Computed values

crystal; symmetry; system; functional; remark; result
rutile GeO2; P42/mnm; W on Ge's site; DFT (r2SCAN); this charge state isn't settled; "Bader charge of the W atom in charge state +2 3.23 e; Bader charge of the W atom in charge state +1 2.89 e; Bader charge of the W atom in charge state 0 2.51 e"
cubic Mg₃CdTe₄; P-43m, no. 215; Wᵢ, an ordered alloy; r2SCAN+rVV10; -; "Bader charge of the W atom in charge state +3 0.82 e; Bader charge of the W atom in charge state 0 0.27 e"
rhombohedral barium metatitanate; R3m, no. 160; W(Ti); DFT (r2SCAN); -; Bader charge of the W atom in charge state +2 3.10 e
tetragonal GaAlSb₂; P-4m2, no. 115; Wᵢ, an ordered alloy; r2SCAN+rVV10; -; "Bader charge of the W atom in charge state +2 0.16 e; Bader charge of the W atom in charge state +1 -0.03 e; Bader charge of the W atom in charge state 0 -0.19 e"